DFT results

r²SCAN gives Sb4AlNAs4 (I-4) an average volume per atom of 25 Å³ per atom.